Simulation summary

dissociation step *Ru(CH<sub>2</sub>CHCHCH<sub>2</sub>)(CO)<sub>2</sub> → *Ru(CH<sub>2</sub>CHCHCH<sub>2</sub>)(CO) + *CO on the (0001) facet of Ru by harmonic transition-state theory on RPBE//rev-vdW-DF2 -> log10 of the forward rate constant in s⁻¹ (200 °C) 10.4, log10 of the forward rate constant in s⁻¹ (300 °C) 10.9, log10 of the forward rate constant in s⁻¹ (400 °C) 11.2, log10 of the backward rate constant in s⁻¹ (300 °C, per site at unit coverages) 7.4
HCOOH* → COOH* + H* on Mo(110) precovered with 2.7 CH<sub>2</sub>CHCH<sub>2</sub>/nm², 1.12 nm² surface supercell by harmonic transition-state theory on r2SCAN+rVV10//rev-vdW-DF2 (remark: the same calculation in rev-vdW-DF2 missed its lab check on clean surfaces' barriers) -> log10 of the forward rate constant in s⁻¹ (200 °C) 13.0, log10 of the forward rate constant in s⁻¹ (300 °C) 13.1, log10 of the forward rate constant in s⁻¹ (400 °C) 13.1, log10 of the backward rate constant in s⁻¹ (300 °C, per site at unit coverages) 3.8